At the TM level, a neutral P-on-In antisite (site 1 of 2) in In2Ga2Al3P7 [P1] (28-atom cell, from the pure elements) (remark: doubtful: it includes the strain energy of another functional's geometry) shows a ΔE_f of 2.26 eV.

According to HSE06 hybrid DFT, a Pb substitutional on vanadium (Pb_V) in L12 VCo3 (1/8 substitution) has a DOS within ~0.4 eV of E_F of 0.297 states/eV per atom.

At the PET-OMAD-S (machine-learned potential) level, a Re substitutional on Ti (ReTi) in NiAs-type titanium(II) selenide (1/18 substitution) shows a substitution energy of 3.69 eV.

According to SevenNet-0 (machine-learned potential), Sn substituting for In in InGa2N3 [Pmn21] (1 in 4) has a substitution energy of 0.14 eV.

At the r2SCAN+D3(BJ) level, neutral Ta on the Nb site (TaNb) in orthorhombic TaNb2WS8 [Imm2] (supercell size: 24 atoms, reference: pure elements) (remark: doubtful: the cells may differ in a second way, such as a distortion that only some of them made, so their differences needn't come from the stated change) shows a ΔE_f of -0.08 eV.

At the r2SCAN+D3(BJ)-ATM level, Cd substituting for Zn in Ba3Mg2Zn [P4/mmm] (1 in 4) shows a DOS within ~0.4 eV of E_F of 0.872 states/eV per atom.

At the SevenNet-l3i5+D3(BJ) (machine-learned potential) level, triclinic Sb2SnTeSe4 [P1] shows a G_Hill of 5.05 GPa, a Young's modulus (Voigt–Reuss–Hill average) of 13.18 GPa, a highest Gamma-point phonon wavenumber of the calculated cell of 222.1 cm⁻¹, a VRH Poisson's ratio of 0.305, a longitudinal sound velocity v_l (polycrystalline) of 1.848 km/s and a transverse acoustic velocity v_T in polycrystalline form of 0.978 km/s.

At the revM06 level, monoclinic HgZn3S3Se [Cm] shows a computed E_gap of 2.67 eV.